Calculated properties

Crystal, Case, Functional, Remark, Result
a Ga dangling bond (backed by two As and one O) near the interface of Al2O3 on Ga-terminated GaAs(001), "0.5 Å into the GaAs from interface 2, the lower cation-terminated (001) face of GaAs against Al2O3, total charge 0, reaction: Ga-H → bare Ga + H on a nearby anion", RPBE + transition-state theory with a kT/h prefactor, one path at one site in one model; not checked against measurements, base-10 logarithm of the zero-point-corrected forward rate in s⁻¹ at 125 °C -3.6; base-10 logarithm of the zero-point-corrected forward rate in s⁻¹ at 400 °C 3.4
near-interface oxygen vacancy in a-HfO₂/a-InGaZnO₄, "6.7 Å into the amorphous InGaZnO4 from interface 2, total charge +2, reaction: H in the O vacancy + H on a nearby anion → the vacancy + H2", HISS + transition-state theory with a kT/h prefactor, one path at one site in one model; the reactants have a lower arrangement; not checked against measurements, base-10 logarithm of the zero-point-corrected forward rate in s⁻¹ at 125 °C -2.4; base-10 logarithm of the zero-point-corrected forward rate in s⁻¹ at 400 °C 4.1
Si dangling bond backed by two O and one Si near the SiO₂/Si(110) interface, "1.4 Å into the amorphous SiO2 from interface 1, total charge 0, reaction: Si-H + H2O → Si-OH + H2", HISS + transition-state theory with a kT/h prefactor, one path at one site in one model; not checked against measurements, base-10 logarithm of the zero-point-corrected forward rate in s⁻¹ at 125 °C -8.9; base-10 logarithm of the zero-point-corrected forward rate in s⁻¹ at 400 °C 0.2
a Si dangling bond (backed by two Ge and one O) near the interface of HfO2/SiO2 on Si0.75Ge0.25(001) strained to Si, "0.4 Å into the Si0.75Ge0.25 from interface 4, the lower (001) face of Si0.75Ge0.25 against SiO2, total charge 0, reaction: Si-H + H′2 → Si-H′ + HH′", HISS + transition-state theory with a kT/h prefactor, one path at one site in one model; the reactants have a lower arrangement; the same calculation in HSE06 missed its lab check, base-10 logarithm of the zero-point-corrected forward rate in s⁻¹ at 125 °C -9.9; base-10 logarithm of the zero-point-corrected forward rate in s⁻¹ at 400 °C -0.4
a Ga dangling bond (backed by three N) near the interface of SiO2 on the polar faces of GaN, "0.7 Å into the GaN from interface 1, the Ga face, (0001), of GaN against SiO2, total charge 0, reaction: Ga• + H2 → Ga-H + H", LC-ωPBE + transition-state theory with a kT/h prefactor, "one path at one site in one model; the released atom ends up bonded, not free; an end point may not be fully relaxed; not checked against measurements", "base-10 logarithm of the zero-point-corrected forward rate in s⁻¹ at 125 °C 2.8; base-10 logarithm of the zero-point-corrected forward rate in s⁻¹ at 400 °C 7.2; log10 k_−1 (k_−1 in s⁻¹, reverse step, ZPE-corrected) at 125 °C 8.7; log10 k_−1 (k_−1 in s⁻¹, reverse step, ZPE-corrected) at 400 °C 10.6"
C dangling bond (backed by three C) near the interface of SiO2 on diamond(111), "0.7 Å into the diamond from interface 1, total charge 0, reaction: C• + H2 → C-H + H", HISS + transition-state theory with a kT/h prefactor, one path at one site in one model; not checked against measurements, "base-10 logarithm of the zero-point-corrected forward rate in s⁻¹ at 125 °C 5.0; base-10 logarithm of the zero-point-corrected forward rate in s⁻¹ at 400 °C 8.5; log10 k_−1 (k_−1 in s⁻¹, reverse step, ZPE-corrected) at 125 °C 5.0; log10 k_−1 (k_−1 in s⁻¹, reverse step, ZPE-corrected) at 400 °C 8.5"
interfacial Si dangling bond (C₃ back-bonds) at nitrided SiO₂ on polar 4H-SiC, "0.7 Å into the 4H-SiC from interface 1, the Si face, (0001), of 4H-SiC against nitrided SiO2, total charge 0, reaction: Si• + HF → Si-F + H", HISS + transition-state theory with a kT/h prefactor, one path at one site in one model; the reactants have a lower arrangement; not checked against measurements, base-10 logarithm of the zero-point-corrected forward rate in s⁻¹ at 125 °C 1.0; base-10 logarithm of the zero-point-corrected forward rate in s⁻¹ at 400 °C 6.1
an O vacancy near the interface of amorphous Al2O3 on amorphous InGa3Zn2O8, "2.0 Å into the amorphous Al2O3 from interface 1, total charge +1, reaction: H in the O vacancy → the vacancy + H on a nearby anion", HSE06 + transition-state theory with a kT/h prefactor, one path at one site in one model; not checked against measurements, base-10 logarithm of the zero-point-corrected forward rate in s⁻¹ at 125 °C -16.5; base-10 logarithm of the zero-point-corrected forward rate in s⁻¹ at 400 °C -4.2
"near-interface As dangling-bond trap with Al, Ga and In back bonds (one of each) for Al₂O₃ on As-terminated In₀.₅Ga₀.₅As(001)", "1.1 Å into the In0.5Ga0.5As from interface 1, the upper As-terminated (001) face of In0.5Ga0.5As against Al2O3, total charge 0, reaction: As-H → bare As + H on a nearby anion", r²SCAN + transition-state theory with a kT/h prefactor, one path at one site in one model; not checked against measurements, base-10 logarithm of the zero-point-corrected forward rate in s⁻¹ at 125 °C 3.2; base-10 logarithm of the zero-point-corrected forward rate in s⁻¹ at 400 °C 7.4
•Si≡Si3 defect near the Al₂O₃/Si(001) interface, "0.9 Å into the Si from interface 1, the upper (001) face of Si against Al2O3, total charge 0, reaction: Si-H + HF → Si-F + H2", HISS + transition-state theory with a kT/h prefactor, one path at one site in one model; the bonds that change differ from those named; not checked against measurements, "base-10 logarithm of the zero-point-corrected forward rate in s⁻¹ at 125 °C -11.5; base-10 logarithm of the zero-point-corrected forward rate in s⁻¹ at 400 °C -1.3; log10 k_−1 (k_−1 in s⁻¹, reverse step, ZPE-corrected) at 125 °C -12.7; log10 k_−1 (k_−1 in s⁻¹, reverse step, ZPE-corrected) at 400 °C -2.0"
V_O near the a-Al₂O₃/bixbyite-In₂O₃(001) interface, "0.1 Å into the amorphous Al2O3 from interface 1, total charge +1, reaction: H in the O vacancy → the vacancy + H on a nearby anion", HSE06 + transition-state theory with a kT/h prefactor, one path at one site in one model; not checked against measurements, "base-10 logarithm of the zero-point-corrected forward rate in s⁻¹ at 125 °C 1.6; base-10 logarithm of the zero-point-corrected forward rate in s⁻¹ at 400 °C 6.4; log10 k_−1 (k_−1 in s⁻¹, reverse step, ZPE-corrected) at 125 °C -1.3; log10 k_−1 (k_−1 in s⁻¹, reverse step, ZPE-corrected) at 400 °C 4.7"
•Si≡Si3 defect near the HfO₂/Si(001) interface, "0.7 Å into the Si from interface 2, the lower (001) face of Si against HfO2, total charge 0, reaction: Si• + NH3 → Si-NH2 + H", HISS + transition-state theory with a kT/h prefactor, "one path at one site in one model; the released atom ends up bonded, not free; more than one step, with one saddle converged; not checked against measurements", "base-10 logarithm of the zero-point-corrected forward rate in s⁻¹ at 125 °C 1.3; base-10 logarithm of the zero-point-corrected forward rate in s⁻¹ at 400 °C 6.3; log10 k_−1 (k_−1 in s⁻¹, reverse step, ZPE-corrected) at 125 °C -1.7; log10 k_−1 (k_−1 in s⁻¹, reverse step, ZPE-corrected) at 400 °C 4.5"
an N dangling bond (backed by two Si) near the interface of Si4O5N2 on Si(001), "4.6 Å into the amorphous Si4O5N2 from interface 2, total charge 0, reaction: N-H → bare N + H on a nearby anion", r²SCAN + transition-state theory with a kT/h prefactor, one path at one site in one model; not checked against measurements, "base-10 logarithm of the zero-point-corrected forward rate in s⁻¹ at 125 °C -19.8; base-10 logarithm of the zero-point-corrected forward rate in s⁻¹ at 400 °C -6.2; log10 k_−1 (k_−1 in s⁻¹, reverse step, ZPE-corrected) at 125 °C 7.8; log10 k_−1 (k_−1 in s⁻¹, reverse step, ZPE-corrected) at 400 °C 10.1"
regular Si-O bond near the interface of orthorhombic Hf0.5Zr0.5O2(100) on amorphous SiO2, "0.6 Å into the amorphous SiO2 from interface 1, total charge 0, reaction: among the atoms of Si-O + HF, a step that breaks Hf-O, Hf-O, Si-O, Si-F and O-H and forms Hf-O, Hf-O, Si-F, Si-O and O-H", HSE06 + transition-state theory with a kT/h prefactor, "one path at one site in one model; a more direct path may be much lower; may include a change elsewhere in the stack; more than one step, with one saddle converged; not checked against measurements", "base-10 logarithm of the zero-point-corrected forward rate in s⁻¹ at 125 °C -13.8; base-10 logarithm of the zero-point-corrected forward rate in s⁻¹ at 400 °C -2.7; log10 k_−1 (k_−1 in s⁻¹, reverse step, ZPE-corrected) at 125 °C 10.6; log10 k_−1 (k_−1 in s⁻¹, reverse step, ZPE-corrected) at 400 °C 11.8"
"near-interface regular oxygen atom, a-HfO₂ on a-In₂O₃", "6.5 Å into the amorphous In2O3 from interface 1, total charge +1, reaction: O-H → H on another O, sought towards the channel's middle", HSE06 + transition-state theory with a kT/h prefactor, one path at one site in one model; the reactants have a lower arrangement; not checked against measurements, base-10 logarithm of the zero-point-corrected forward rate in s⁻¹ at 125 °C 7.9; base-10 logarithm of the zero-point-corrected forward rate in s⁻¹ at 400 °C 10.2
near-interface oxygen vacancy in a-Al₂O₃/a-InGaZnO₄, "0.4 Å into the amorphous Al2O3 from interface 2, total charge +2, reaction: H in the O vacancy + H on a nearby anion → the vacancy + H2", HSE06 + transition-state theory with a kT/h prefactor, one path at one site in one model; not checked against measurements, base-10 logarithm of the zero-point-corrected forward rate in s⁻¹ at 125 °C -6.0; base-10 logarithm of the zero-point-corrected forward rate in s⁻¹ at 400 °C 2.0